Computed values

Formula  Symmetry  Theory  Result
Rb2ScSe4U  P2/m, no. 10  r²SCAN+rVV10  mean Bader basin volume (Rb) 28.0 Å³; mean Bader basin volume (Sc) 11.5 Å³; mean Bader basin volume (U) 22.4 Å³; mean Bader basin volume (Se) 36.7 Å³
Mg3NP  Pnma, no. 62  r2SCAN  mean Bader basin volume (Mg) 5.5 Å³; mean Bader basin volume (P) 35.9 Å³; mean Bader basin volume (N) 19.7 Å³
InMgPdSc  F-43m, no. 216  r2SCAN  mean Bader basin volume (Sc) 12.4 Å³; mean Bader basin volume (Mg) 6.6 Å³; mean Bader basin volume (Pd) 27.3 Å³; mean Bader basin volume (In) 27.7 Å³
C2CuGaTi4  P-6m2, no. 187  r2SCAN  mean Bader basin volume (Ti) 9.7 Å³; mean Bader basin volume (Cu) 19.9 Å³; mean Bader basin volume (Ga) 21.7 Å³; mean Bader basin volume (C) 12.8 Å³
LaRh4Sc5  P4/mmm, no. 123  r2SCAN  mean Bader basin volume (La) 34.5 Å³; mean Bader basin volume (Sc) 11.8 Å³; mean Bader basin volume (Rh) 24.8 Å³
As4La2NbRh3  P-4m2, no. 115  r2SCAN  mean Bader basin volume (La) 21.3 Å³; mean Bader basin volume (Nb) 16.6 Å³; mean Bader basin volume (Rh) 19.2 Å³; mean Bader basin volume (As) 19.2 Å³
La2P4Pt3Zn  P-4m2, no. 115  r2SCAN  mean Bader basin volume (La) 20.3 Å³; mean Bader basin volume (Pt) 20.1 Å³; mean Bader basin volume (Zn) 13.3 Å³; mean Bader basin volume (P) 16.7 Å³
Gd5Sn4  Pnma, no. 62  r2SCAN  mean Bader basin volume (Gd) 21.3 Å³; mean Bader basin volume (Sn) 38.2 Å³
Ir2TiY  Fm-3m, no. 225  r2SCAN  mean Bader basin volume (Y) 12.4 Å³; mean Bader basin volume (Ti) 10.1 Å³; mean Bader basin volume (Ir) 23.5 Å³
Cs4KO6Re  C2/m, no. 12  r2SCAN  mean Bader basin volume (Cs) 32.3 Å³; mean Bader basin volume (K) 21.3 Å³; mean Bader basin volume (Re) 8.9 Å³; mean Bader basin volume (O) 15.4 Å³
LaPt2Sb2  P4/nmm, no. 129  r2SCAN  mean Bader basin volume (La) 23.0 Å³; mean Bader basin volume (Pt) 24.3 Å³; mean Bader basin volume (Sb) 21.8 Å³
Co2In5Mg  P4_2/m, no. 84  r2SCAN  mean Bader basin volume (Mg) 6.9 Å³; mean Bader basin volume (Co) 16.3 Å³; mean Bader basin volume (In) 24.3 Å³
BaGa4Ge3  P4/mmm  r2SCAN  mean Bader basin volume (Ba) 26.1 Å³; mean Bader basin volume (Ga) 19.5 Å³; mean Bader basin volume (Ge) 23.5 Å³
Al2BaGe2La  P-3m1, no. 164  r2SCAN  mean Bader basin volume (Ba) 29.4 Å³; mean Bader basin volume (La) 24.9 Å³; mean Bader basin volume (Al) 15.2 Å³; mean Bader basin volume (Ge) 35.5 Å³
AsCoTa2  P2_1/m, no. 11  r2SCAN  mean Bader basin volume (Ta) 14.5 Å³; mean Bader basin volume (Co) 13.9 Å³; mean Bader basin volume (As) 17.9 Å³
Sr3AuSn3  C2/m  r2SCAN  mean Bader basin volume (Sr) 21.5 Å³; mean Bader basin volume (Au) 32.4 Å³; mean Bader basin volume (Sn) 40.4 Å³